First-principles data

## TiZr2S6, ultrathin sheet
DFT (r2SCAN) results
EA: 5.6 eV

## WMoTe4, ultrathin sheet, uniaxial strain εxx = +2%, x ∥ shortest lattice vector
DFT (r2SCAN) results
EA: 4.8 eV

## HgZnBr4, ultrathin sheet
hybrid DFT (HSE06) results
EA: 4.4 eV

## ScFeCl6, sheet, +2% biaxial strain in its plane
rSCAN results
EA: 6.4 eV